Calculated properties

We ran r²SCAN on interstitial Co in CaGdO2 [R-3m] and found that its change in the cell's net magnetic moment due to a single cobalt interstitial is 0.26 μ_B.
We ran r²SCAN on Co in an interstitial position (Co$_\text{i}$) in Hf$_2$TiC$_3$ [P$\bar{3}$m1, no. 164] and found that its change in the cell's net magnetic moment due to a single cobalt interstitial is 1.34 μ_B.
When Co in an interstitial position (Co$_\text{i}$) in HfZr$_5$N$_5$ [C2/m, no. 12] is calculated with r²SCAN, the change in the cell's net magnetic moment due to a single cobalt interstitial is 0.00 μ_B.